Calculated properties

- a-In–Ga–Zn–O with cation ratio In:Ga:Zn = 3:1:1, O atom (bonded to 2 In and 2 Zn; 3.83 Å from the defect) at interstitial H (charge +1; as a hydroxyl; nearest metals In at 2.4 Å, Zn at 2.5 Å, Zn at 2.6 Å, In at 2.6 Å and In at 2.6 Å): r²SCAN (remark: such values missed their lab check; a learned potential made the glass) oxygen-17 quadrupolar coupling C_Q 2.38 MHz, EFG tensor asymmetry 0.51
- N-substituted t-phase HfO2 (space group P42/nmc), 3.12% of anion sites N, 1.56% of O sites vacant for charge compensation, clamped to the polar phase's (001) plane at 0% biaxial strain, in its own lowest orientation, Hf32O61N2 cell: HSE06 on r2SCAN+rVV10 geometries (remark: the same calculation in r2SCAN+rVV10 missed its lab check; the tetragonal cell is distorted, and is tetragonal only on average) energy relative to the polar orthorhombic Pca2_1 film 58.4 meV per formula unit
- PbS (Fm-3m, no. 225), (111)-oriented surface, 17.3 Å slab, relaxed in the 1×1 cell, cut between atomic planes 1.73 Å apart, with Pb outermost on one side and S on the other: r²SCAN (remark: may depend on the slab's thickness; on a k-mesh that may miss the band edges) calculated energy gap of the slab with surface states taken into account 0.00 eV
- alpha-Al2O3 (R-3c), Sc on Al's site, charge +1, spin 1/2, about C1 symmetry, nucleus: Al with 6 O at 1.82 to 1.99 Å, 1.86 Å from the atom with the most spin: DD-PBE0 on HSE06 geometries ²⁷Al nuclear quadrupole coupling constant (NQCC) -2.75 MHz, site spin magnetisation (Voronoi-cell integration) -0.010 electrons
- hafnon (HfSiO4), O-site vacancy complexed with Si-site P (V_O–P_Si), charge 0, spin 1/2, about Cs symmetry, nucleus: Si with 4 O at 1.63 Å, 7.21 Å from the atom with the most spin: PBEsol on HSE06 geometries (remark: this charge is never the stable one; the isotropic part lacks core polarization) ²⁹Si a_iso -13.5 MHz, A_dip(²⁹Si) (A∥ = A_iso + 2A_dip) -0.69 MHz
- amorphous In-Zn oxide (In:Zn = 2:1), O atom (neighbours In at 2.10 Å (which has 5 O), In at 2.15 Å (3 O), In at 2.20 Å (6 O); 3.15 Å from the defect) at an O vacancy (charge 0; the missing O was bonded to 3 In; nearest metals In at 1.6 Å, In at 2.0 Å, In at 2.4 Å, Zn at 3.1 Å and In at 3.5 Å), 1 eV broadening, energy scale calibrated to ZnO's measured peak: r2SCAN with half a core hole (remark: not checked against measurements; a learned potential made the glass) σ_peak (O K-edge absorption, 1st of 2 peaks) 1.11 Mb, absolute height of the 2nd of 2 peaks in the oxygen K-edge absorption spectrum 0.79 Mb
- β-Si3N4, N-site vacancy complexed with N-site O (V_N–O_N), on the N site with 3 Si neighbours at a mean 1.73 Å and the N site with 3 Si neighbours at a mean 1.74 Å, net spin 0 μB at charge +2 and 1 μB at charge +1, in a metastable form at charge +2: DD-r2SCAN (remark: one charge is never the lowest (negative U); the pair isn't bound at some charges; such barriers missed their lab check, and real ones can be far lower) Marcus-theory energy barrier to electron capture, initial charge +2 1.31 eV, classical hole-capture energy barrier from the crossing of the configuration-coordinate curves, initial charge +1 0.26 eV, Marcus barrier height for hole trapping at the defect with charge +1 0.06 eV
- reaction H2O2* → 2 OH* on Ir(111) precovered with 1.9 hfac per nm², 1.61 nm² cell, hfac: hexafluoroacetylacetonate: harmonic transition-state theory on optB88-vdW//rev-vdW-DF2 (remark: the same calculation in rev-vdW-DF2 missed its lab check on clean surfaces' barriers; the layer rearranges into a higher form than its reference, and a lower one may exist; the saddle has no imaginary mode on a rigid slab; the saddle is mainly another motion than the bond's breaking) log10 of the reverse reaction rate per site in s⁻¹ at unit coverages and 300 °C -7.9
- reaction MoO2Br2* → MoO2Br* + Br* on Si-terminated Mo3Si(110) precovered with 7.4 Br per nm², 1.35 nm² cell: r2SCAN+rVV10//rev-vdW-DF2 (remark: the same calculation in rev-vdW-DF2 missed its lab check on clean surfaces' barriers; only an estimate, as no saddle converged) energy barrier for the surface reaction from the adsorbed initial state 1.37 eV, E_TS − E(gas-phase reactant) 0.94 eV
- a-HfO2 with 6.7 OH nm⁻², one impact of a neutral 25 eV Ar atom, incident along the normal, on a line that passes 1.81 Å from H 0.8 Å below the top and 1.95 Å from O 1.2 Å below the top, slab at 0 K, depths below the host's highest atom, negative above it: r2SCAN molecular dynamics (remark: one trajectory, not a mean; a learned potential made the glass) nearest-neighbor distance d_NN of the projectile at 1.2 fs 2.98 Å, nearest-neighbor distance d_NN of the projectile at 7.1 fs 2.50 Å, nearest-neighbor distance d_NN of the projectile at 13 fs 2.14 Å, nearest-neighbor distance d_NN of the projectile at 19 fs 2.04 Å, nearest-neighbor distance d_NN of the projectile at 25.1 fs 2.20 Å, nearest-neighbor distance d_NN of the projectile at 31.2 fs 2.28 Å
- quartz (SiO2) (P3221, no. 154), Li in an interstitial position complexed with Si-site Al (Li_i–Al_Si), charge -1, spin 1/2, about C1 symmetry, nucleus: O with 2 Si at 1.66 to 1.73 Å and 1 Li at 1.83 Å, 1.73 Å from the atom with the most spin: r2SCAN on HSE06 geometries (remark: this charge is never the stable one; in a test radical the isotropic part was over 25% off the all-electron value) isotropic ¹⁷O hyperfine constant A_iso -163 MHz, anisotropic part b of the ¹⁷O hyperfine interaction (A∥ = a_iso + 2b) -30.1 MHz
- bare Ru(0001), one impact of a neutral 75 eV Ar atom, incident along the normal, aimed at a point 0.1 Å from the middle of the widest gap between the top atoms, on a line that passes 1.46 Å from Ru at the top and 1.58 Å from Ru at the top, slab at 0 K, at the moment of the greatest force on the projectile: r²SCAN (remark: not checked against measurements; one trajectory, not a mean) PE vs. resting slab + distant projectile 44.99 eV